Calculated properties

r²SCAN+rVV10 predicts that SiBr$_{4}$ adsorbed on the fluorinated m-HfO$_{2}$(-111) surface with a surface F density of 18.3 nm⁻² (coverage 0.76 × 10¹⁴ cm⁻², molecular state) (remark: the surface is metastable, as it has a lower form) has a closest nonbonded contact between adsorbate Br and surface Hf of 3.85 Å and a largest change in Br-Si bond length on adsorption of 0.024 Å.